First-principles data

According to r²SCAN+D3(BJ), a substitutional Se impurity at the vanadium site (Se(V)) (4-fold site) in β-vanadium(V) oxide (P2_1/m) (1/8 substitution) has a lattice parameter along the a axis of 6.291 Å, a lattice parameter b of 3.544 Å, a ⟨d_NN⟩ (dopant site, 4-fold coordination) of 1.774 Å and a relative change in mean atomic volume of 1.789 %.
At the r²SCAN+D3(BJ) level, a substitutional Te impurity at the I site (Te(I)) (5-fold site) in monoclinic KSnFI2 (P2_1/m) (1/12 substitution) shows a ΔE_sub of 1.9 eV.
According to r²SCAN, monoclinic Zr6CN5 (C2/m) has a D(E) averaged from about 0.4 eV below to about 0.4 eV above E_F of 0.276 states/eV per atom.
According to HSEsol, a neutral Ni vacancy (V(Ni)) in cubic MgHfNi4 (F-43m) (24-site supercell) has a D(E) averaged from about 0.4 eV below to about 0.4 eV above E_F of 0.453 states/eV per atom.
At the r²SCAN level, the (110) cubic PbNbF6 surface (Fm-3m) (9.4 Å slab) (remark: doubtful: a missing or small moment may come from starting with too little spin, or none) shows a calculated band gap E_g of 0.0 eV.
According to LDA, a substitutional P impurity at the N site (P(N)) (3-fold site) in h-ditungsten trinitride (1/24 substitution) (remark: doubtful: it includes the strain energy of another functional's geometry) has a ΔE_sub of -0.1 eV.
At the rev-vdW-DF2 level, Mg4Hg6Zn4SbTe13 (P1) shows a calculated largest gap near E_F of 0.255 eV and a calculated occupied-unoccupied gap of 0.000 eV.
According to r²SCAN+D3(BJ), a substitutional Ta impurity at the Ge site (Ta(Ge)) in tetragonal germanium(IV) sulfide (GeS2) (P4_2/nmc) (1/8 substitution) (remark: doubtful) has a total magnetic moment per cell of 0.111 μ_B and a largest atomic spin magnetic moment of 0.044 μ_B.
At the GGA-PBEsol level, the (110) tetragonal RuIr3 surface (P4/mmm) (7.6 Å slab) shows a surface energy σ of 3.4 J/m2.
At the r²SCAN level, a substitutional S impurity at the N site (S(N)) (site 1 of 3) in triclinic Zr7C2N5 (P-1) (1/10 substitution) shows a ΔE_sub of 1.9 eV.
At the PET-OMat-S (machine-learned potential) level, Ge substituting for Ga in BaZn3Ga4 (P4/mmm) (1 in 16) shows a ΔE_sub of 0.1 eV.
According to GGA-PBEsol, rhombohedral CsReCl6 (R-3) has a D(E) averaged from about 0.2 eV below to about 0.2 eV above E_F of 0.602 states/eV per atom, a spin polarisation near the Fermi level of 99.98 %, a VRH shear modulus G of 4.72 GPa, a Young's modulus (Voigt–Reuss–Hill average) of 12.34 GPa, an elastic stiffness constant C11 of 17.21 GPa and an elastic stiffness constant C12 of 7.66 GPa.
At the HSE12 level, the (110) tetragonal PdAuIn2 surface (P4/mmm) (7.0 Å slab) shows a calculated band gap E_g of 0.0 eV.
According to PBEsol+DMFT, a freestanding sheet of orthorhombic CoC4N2H4Cl2 (Cmmm) (layer count 1) has a highest long-lived on-site d-electron moment in the paramagnetic (PM) phase of 2.844 μ_B and a highest instantaneous on-site magnetic moment of the d electrons of 2.879 μ_B.
At the PBEsol+DMFT level, cubic Ba2YPdO6 (Fm-3m) shows a highest long-lived on-site d-electron moment in the paramagnetic (PM) phase of 0.351 μ_B and a highest instantaneous on-site magnetic moment of the d electrons of 1.272 μ_B.
At the HSE level, a substitutional Cl impurity at the Se site (Cl(Se)) (site 1 of 2) in monoclinic Li2BaSiSSe3 (Cm) (1/12 substitution) shows a calculated largest gap near E_F of 1.461 eV, a calculated occupied-unoccupied gap of 1.461 eV, a total magnetic moment per cell of 1 μ_B and a largest atomic spin magnetic moment of 0.263 μ_B.
According to r²SCAN, monoclinic CuAg2TaSSe3 (Cm) has a heat of formation of -0.6 eV atom⁻¹.
According to BEEF-vdW, the (110) tetragonal Sc5Pd4Al surface (P4/mmm) (9.3 Å slab) has a D(E) averaged from about 0.2 eV below to about 0.2 eV above E_F of 0.681 states/eV per atom.
At the HSE level, the (010) orthorhombic TaCo surface (Cmcm) (4.1 Å slab) shows a workfunction of 3.7 eV.
According to GGA-PBEsol, hexagonal ZrFe6P4 (P-6m2) has a D(E) averaged from about 0.4 eV below to about 0.4 eV above E_F of 0.724 states/eV per atom.
According to HSEsol, the (010) triclinic V2Ti2O7 surface (P-1) (5.0 Å slab) has an electron affinity (EA) of 3.6 eV.
According to SCAN, orthorhombic Mg2La3Cd (Amm2) has a D(E) averaged from about 0.4 eV below to about 0.4 eV above E_F of 0.937 states/eV per atom.
At the r²SCAN+D3(BJ) level, a substitutional Sb impurity at the Nb site (Sb(Nb)) in orthorhombic NbTe5 (Cmcm) (1/6 substitution) shows a lattice parameter along the a axis of 3.919 Å, a lattice parameter b of 14.44 Å, a cell parameter along the c axis of 13.85 Å, a ⟨d_NN⟩ (dopant site, 8-fold coordination) of 3.097 Å and a relative change in mean atomic volume of 2.802 %.
At the r²SCAN+SOC level, a substitutional Se impurity at the Sb site (Se(Sb)) in monoclinic Ga3NPSb (C2) (1/5 substitution) shows a D(E) averaged from about 0.4 eV below to about 0.4 eV above E_F of 0.123 states/eV per atom.